cubic InAs in #216, in shear on (111) along [11-2], other stresses relaxed
functional: r2SCAN meta-GGA
remark: this method missed its lab check
ideal shear strength (first peak of the true stress): 3.81 GPa
ratio of the ideal strength to the shear modulus: 0.168

ZrO2(-111) (monoclinic, hydroxylated, bridging OH at 4.5 nm⁻²), surface O atom (bonded to 3 Zr, and to Hf of the adsorbate; 0.8 Å below the adsorbate-free surface's top heavy atom) beside intact adsorbed Hf(NEtMe)4, coverage 0.75 per nm²
functional: r2SCAN ΔSCF on r2SCAN+rVV10 geometries
remark: its lab check passed, but had no case like this; at best metastable, as a reacted form is lower; a bond of the surface opens
core-level O 1s binding energy (from the vacuum level of the adsorbate-free surface, calibrated to one measured line): 534.35 eV
core-level O 1s binding-energy shift (relative to the substrate's own line): -0.31 eV
initial-state part of the O 1s shift (relative to the substrate's own line): -0.17 eV
final-state (screening) part of the O 1s shift (relative to the substrate's own line): -0.14 eV

rutile SnO2, Ca_Sn defect, charge -1, spin 1/2, about Cs symmetry, nucleus: Sn with 6 O at 1.96 to 2.14 Å, 2.14 Å from the atom with the most spin
functional: r2SCAN on HSE06 geometries
remark: the isotropic part lacks core polarization
isotropic ¹¹⁹Sn hyperfine coupling a: 124 MHz
axial ¹¹⁹Sn hyperfine coupling b (A∥ = a + 2b): 5.13 MHz

hydroxylated α-cristobalite SiO2(101) (single silanols, 4.9 OH/nm²), band of the bend of OH bonded to Si (mixed with the Si-O stretch of OH bonded to Si; motion of the slab's own bonds; 5 modes per cell) at the reacting site after the step Hf-O-H* + ZrCl4 → Hf-O-ZrCl3* + HCl (earlier: HfCl4 binds at O-H and loses Cl as HCl, then H2O replaces the grafted group's Cl with OH, releasing HCl (three times)), 1.6 nm² cell
functional: r2SCAN+rVV10
remark: the product may have lower forms
share of the named motion in the band: 53 %

SiO2 on polar GaN surfaces, Ga atom (bonded to 3 N at 1.97 to 2.00 Å and 1 Ga at 2.66 Å; 1.8 Å from the defect's centre; 3.6 Å into the GaN from the interface at the Ga face (0001) of GaN) at an N vacancy (charge -1; 3.9 Å into the GaN from the interface at the Ga face (0001) of GaN) in a stack
functional: HSE06 hybrid DFT
remark: one small model of the interface
intrinsic-atomic-orbital (IAO) charge of Ga (ground state): 0.58 e

GaP, Mg_Ga-Cd_Ga, in its lowest form at each charge
functional: HSE06 hybrid DFT
remark: a doubtful electronic state; not checked against measurements
change in formation energy at a hydrostatic volume change of -1.5% (charge 0): 130 meV
change in formation energy at a hydrostatic volume change of +1.5% (charge 0): -128 meV
change in formation energy at -2% biaxial strain in the (001) plane in the most favourable orientation (charge 0): 3 meV
change in formation energy at -1% strain under uniaxial stress along [110] in the most favourable orientation (charge 0): -76 meV
change in formation energy at +1% strain under uniaxial stress along [110] in the most favourable orientation (charge 0): -92 meV

near-interface H interstitial in Si3N4/Si(111), 2.4 Å into the Si from interface 2, bonded to 1 Si at charge +1, bonded to 1 Si at charge -1, Fermi level at the VBM of Si, against H2 molecules
functional: r2SCAN meta-GGA
remark: one site in one model; not checked against measurements
formation energy (charge +1): -0.19 eV
formation energy (charge 0): 1.15 eV
formation energy (charge -1): 2.00 eV

reaction HfCp2Cl2* → Hf(cyclo[CCHCHCHCH])CpCl2* + H* on Si-terminated HfSi(210) (axes b < c < a)
functional: harmonic transition-state theory on optB88-vdW//rev-vdW-DF2
remark: the same calculation in rev-vdW-DF2 missed its lab check on barriers; an adsorbate's ring lies on the surface, and has nearly left its metal
log10 of the backward rate constant in s⁻¹ (300 °C, per site at unit coverages): 6.7

dissociation step *Co(CO)3(NO) → *Co(CO)3 + *NO on the (110) facet of CoSi2 terminated by both Co and Si
functional: rev-vdW-DF2
remark: this method puts whole depositions too far uphill; a bond is so stretched that an adsorbate may be little more than its pieces; a ligand is bound by another atom than usual
reaction energy (each species adsorbed separately): -0.41 eV

a shorted capacitor of polar (Pca21) Hf0.5Zr0.5O2 (001) between RuAl(110) electrodes, 8 cation planes thick, ordered alloy, CsCl-type RuAl strained to fit the film, abrupt single-domain model, polarization counted from cubic fluorite, with 1 O removed for each outermost cation at its top interface
functional: PBEsol with a finer k-mesh on r2SCAN+rVV10 geometries
remark: not checked against measurements
energy difference between the polarities (polarized up minus down): 0.40 J/m²

BeO in the flat-layer P6_3/mmc-type hexagonal structure (planarity imposed), 25% of cation sites occupied by Mg, stress-free, one quasi-random Be36Mg12O48 cell
functional: r2SCAN+rVV10
remark: not checked against measurements
lattice constant a: 2.869 Å
lattice constant c: 4.715 Å

α-Al2O3 in R-3c, Cl on O's site next to Zn on Al's site, charge +1, spin 1/2, about C1 symmetry, nucleus: Al with 5 O at 1.78 to 2.03 Å and 1 Cl at 2.25 Å, 2.03 Å from the atom with the most spin
functional: HSE06 hybrid DFT
remark: the isotropic part lacks core polarization
principal ²⁷Al hyperfine value (smallest in size): -8.36 MHz
principal ²⁷Al hyperfine value (middle in size): -10.7 MHz
principal ²⁷Al hyperfine value (largest in size): -11.1 MHz

isolated Au adatom on Ti(0001) under 1.5% biaxial compressive strain
functional: RPBE
remark: the same calculation in r2SCAN+rVV10 missed its lab check on metal adatoms
adsorption energy from the free atom (negative if bound): -3.645 eV

wurtzite AlN in P63mc, Ti on Al's site next to interstitial H, charge -1, spin 1/2, about Cs symmetry, nucleus: Al with 4 N at 1.85 to 1.91 Å, 3.25 Å from the atom with the most spin, mean of 2 alike
functional: r2SCAN on HSE06 geometries
remark: the isotropic part lacks core polarization
isotropic ²⁷Al hyperfine coupling a: 3.48 MHz
axial ²⁷Al hyperfine coupling b (A∥ = a + 2b): 0.53 MHz

SnCl4 adsorbed on bare monoclinic HfO2(-111), coverage 0.76 per nm², intact
functional: RPBE-D3//r2SCAN+rVV10
remark: not checked against measurements
adsorption energy (negative if bound): -1.99 eV

interstitial O in amorphous InGaZnO4 of low density (5.24 g/cm³), Fermi level at the conduction band minimum, against ½O2
functional: HSE06 (relaxed in HSE06)
remark: a learned potential made the glass; not checked against measurements, and a related check on crystals missed
standard deviation over sites of the formation energy (charge -1): 0.36 eV

Al(CH3)3* ⟶ Al(CH3)2* + CH3* on Al/Ni-terminated NiAl(110) with a prior CH3 areal density of 7.5 per nm², 0.94 nm² cell
functional: harmonic transition-state theory on r2SCAN+rVV10//rev-vdW-DF2
remark: the same calculation in rev-vdW-DF2 missed its lab check on clean surfaces' barriers; the layer rearranges into a higher form than its reference, and a lower one may exist; an adsorbed state may be short-lived; the layer rearranges into a lower form than its reference; the layer has a lower arrangement that the search missed; the barrier may be too high, as the path starts above the reactants' lowest state; the saddle has no imaginary mode on a rigid slab
log10 of the backward rate constant in s⁻¹ (300 °C, per site at unit coverages): 3.1

nitrogen incorporated in place of oxygen in an amorphous Ga-Zn-O network (Ga-to-Zn ratio of 1 to 1), at an O site originally bonded to Ga at 1.85 Å, Ga at 1.89 Å, Zn at 1.97 Å
functional: DD-PBE0
remark: a learned potential made the glass; not checked against measurements, and a related check on crystals missed; a single hole may be bound too weakly; one site in one model
transition level below conduction band (+1/0): 2.27 eV
transition level above valence band (+1/0): 1.83 eV

rutile GeO2 in P42/mnm, C on O's site
functional: HSE06 hybrid DFT
remark: the host's gap may be too narrow
transition level above valence band (+4/+2): 1.86 eV
transition level below conduction band (+4/+2): 1.91 eV
transition level above valence band (+2/0): 1.92 eV
transition level below conduction band (+2/0): 1.86 eV

diamond (C), H_i-Be_C, charge -1, atom: Be with 1 H at 1.22 Å and 4 C at 1.59 to 1.87 Å, part of the defect
functional: r2SCAN ΔSCF
remark: such values missed their lab check, which had only other elements; one k-point can split like atoms by about 0.3 eV; functionals differ on Be's initial-state shifts
initial-state part of the Be 1s shift (relative to Be on C's site at charge -2): 2.60 eV
final-state (screening) part of the Be 1s shift (relative to Be on C's site at charge -2): 0.05 eV

*CH3C(O)O + *O → *CH2C(O)O + *OH on Rh(100)
functional: harmonic transition-state theory on r2SCAN+rVV10//rev-vdW-DF2
remark: the same calculation in rev-vdW-DF2 missed its lab check on barriers
log10 of the forward rate constant in s⁻¹ (200 °C, per site at unit coverages): 2.5
log10 of the forward rate constant in s⁻¹ (300 °C, per site at unit coverages): 3.9
log10 of the forward rate constant in s⁻¹ (400 °C, per site at unit coverages): 4.9
log10 of the backward rate constant in s⁻¹ (300 °C, per site at unit coverages): 4.2

hexagonal HfB2 in #191, Cl trapped at a vacancy of B, Cl next to 1 B, including the vacancy's formation, Cl taken from Cl2 gas, removed B referred to the pure element
functional: RPBE on rescaled r2SCAN geometries
remark: not checked against measurements
solution energy (without zero-point energy): 9.04 eV
solution energy (with zero-point energy from r2SCAN): 9.09 eV

elementary step cyclo[C(CH3)(SiCl3)CHCHCHCH]* → cyclo[C(CH3)(SiCl2)CHCHCHCH]* + Cl* on ZrSi2(021) with Si termination (lattice setting c < a < b)
functional: harmonic transition-state theory on rev-vdW-DF2
remark: this method missed its lab check on barriers
log10 of the forward rate constant in s⁻¹ (200 °C): 1.6
log10 of the forward rate constant in s⁻¹ (300 °C): 3.6
log10 of the forward rate constant in s⁻¹ (400 °C): 5.0
log10 of the backward rate constant in s⁻¹ (300 °C, per site at unit coverages): -6.8
log10 of the reaction probability per collision from the gas (300 °C): -5.6

amorphous In-Zn oxide (In:Zn = 5:1), Zn atom (bonded to 4 O; 2.03 Å from the defect) at an O vacancy (charge +2; the missing O was bonded to 1 In and 2 Zn; nearest metals Zn at 2.0 Å, Zn at 2.1 Å, In at 2.3 Å, Zn at 3.2 Å and In at 3.6 Å)
functional: LAK on r2SCAN geometries
remark: such values missed their lab check; a learned potential made the glass
quadrupole coupling C_Q of ⁶⁷Zn: -27.8 MHz